First-principles data

When Ta₂Co₆B (Fm-3m, No. 225) (without spin polarization) is calculated with LDA, the cell volume per atom is 11 Å3/atom. When Hg₃Be₅S₇Se (P3m1, No. 156) is calculated with PBEsol, the cell volume per atom is 18 Å3/atom. When ordered Mg₀.₂₅Cd₀.₇₅S₀.₂₅Te₀.₇₅ (P3m1, No. 156) is calculated with N12, the direction-averaged hole mass m_h (harmonic mean) is 0.250 m0. When Nb4Al3 (I4/mmm) (+3% biaxial strain in the (001) plane) is calculated with r²SCAN, the a is 3.534 Å, the lattice parameter c is 20.24 Å, the mass per unit volume is 5.948 g/cm³, the mean NN distance is 2.820 Å, the min. Nb–1NN distance is 2.808 Å and the longest center-to-vertex distance in the Nb coordination polyhedron is 3.534 Å.